Calculated properties

formula; space group; functional; magnetic moment per atom [μB per atom]
intermetallic Co₄Rh₅Pt; C222₁, no. 20; DFT (r2SCAN); 1.27